Computed values

bare W(110) surface, inhibitor layer of isopropanol (bound by iPrOH → C3H7O* + ½ H2), supercell area of 1.48 nm² / rev-vdW-DF2//r2SCAN+rVV10 (remark: r2SCAN+rVV10 missed its lab check on layers' densities and losses) / reaction energy per added molecule (from 4 to 4.7 per nm²): -0.42 eV
pristine m-HfO₂(1̄11), ordered monolayer of the phosphonic acid C6H7O3P (R-PO(OH)2 → RPO3H* + H*, R = phenyl, H* on a surface anion) / r2SCAN+rVV10 on rev-vdW-DF2 geometries (remark: not checked against measurements; a small difference, which magnifies errors; at one density or more, a proton has passed between the heads, so the equation gives their average form; at one density or more, protons moved, so the layer isn't quite the equation's product) / reaction energy per added molecule (on going from 2.29 to 4.58 per nm², negative if favourable): -2.1 eV